compound	symmetry	case	functional	ΔHf [eV/atom]	experiment
Sn3GeO5	P21, No. 4	-	DFT-r2SCAN	-1.47	-
Pb4RhSb3O13	R3m, No. 160	-	DFT-r2SCAN	-1.44	-
Sc2TiIr5B2	P4/mbm, No. 127	-	r2SCAN+rVV10	-0.96	-
Th2N2S	P-3m1, No. 164	-	DFT-r2SCAN	-2.27	-
Sc5Pt4Ge6	Immm	-	DFT-r2SCAN	-1.00	-
SrMg2UN4	I-42m	-	DFT-r2SCAN	-1.02	-
BaLa2O2	I4/mmm, No. 139	-	DFT-r2SCAN	-2.43	-
SmAgO2	R-3m	-	HSEsol	-2.30	-
Nb3Pd	Pm-3n, No. 223	-	DFT-r2SCAN	-0.16	-
Hf3SnO8	P1	no spin	DFT-r2SCAN	-3.29	-
β-CaSiO3	P-1, No. 2	-	r2SCANh	-3.30	formation enthalpy -1635.2 kJ/mol (wollastonite, 298.15 K)
ordered Mg0.4Cd0.2Zn0.4S	I-4m2, No. 119	-	DFT-r2SCAN	-1.20	-
Ba3In2O5F2	I4/mmm, No. 139	-	DFT-HSE06	-2.58	-
FePt8	I4/mmm	-	DFT-r2SCAN	-0.17	-
NdMoO4Br	P-1	-	DFT-HSE06	-2.48	-
K5Hg2Te5	C2/m	-	r2SCAN+rVV10	-0.81	-